Simulation summary

Crystal	Symmetry	Case	Method	Remark	Specific surface energy [J m⁻²]
TiPt	Cmcm	(110) surface	DFT (PBE)	-	1.8
PdCdSb	F-43m	(331) surface	DFT (PBE)	-	0.7
hexagonal AcNi₂	P6/mmm	(11-20) face, spin-paired calculation	DFT (PBE)	-	1.1
cubic BaAl₂	Fd-3m	(331) face	DFT (PBE)	-	0.6
tetragonal BaIr₂SiP	I4mm	(001) face	DFT (r2SCAN)	-	0.7
rhombohedral La₂Rh₃Ga	R-3m	(10-11) face	r2SCAN+rVV10	-	1.5
spinel Y₂CdS₄	Fd-3m	(311) face	r2SCAN+rVV10	-	0.9
cubic PaPt	Pm-3m	(210) face	DFT (PBE)	perhaps lowered by a distortion	1.2
hexagonal TiRe₄OsN₂	P-6m2	(20-21) face	DFT (r2SCAN)	-	3.4
cubic LiBaSrPt	F-43m	(100) face	DFT (r2SCAN)	-	0.1
half-Heusler NiZnSb	-	(100) face, spin-paired calculation	DFT (PBE)	-	1.1
cubic ThIr₂	Fd-3m	(100) face	DFT (PBE)	-	1.6
tetragonal Mo₂B	I4/mcm	(101) face	r2SCAN+rVV10	-	3.5
hexagonal LaIr₅	P6/mmm	(20-21) face	r2SCAN+rVV10	-	2.2
B1 CaTe	-	(100) face	r2SCAN+rVV10	-	0.5
CdW2S7	C2	(021) surface	r2SCAN+rVV10	may be polar	0.3
tetragonal TaP	I4₁md	(112) face	r2SCAN+rVV10	-	2.7
cubic Sc₂RuAl	Fm-3m	(111) face	r2SCAN+rVV10	-	1.8
ScAu	Pm-3m	(211) surface	DFT (r2SCAN)	-	1.3
cubic MgPtAs	F-43m	(100) face	DFT (r2SCAN)	-	1.1
cubic Pt₂ZrAl	Fm-3m	(331) face	DFT (r2SCAN)	-	1.4
tetragonal LiY₂Ru	P4/mmm	(001) face	r2SCAN+rVV10	-	0.6
orthorhombic La₃Mg₃Ni₂Au	Pnma	(110) face, spin-paired calculation	DFT (r2SCAN)	-	0.9
rocksalt ZrSe	Fm-3m	(210) face	DFT (r2SCAN)	perhaps lowered by a distortion	0.2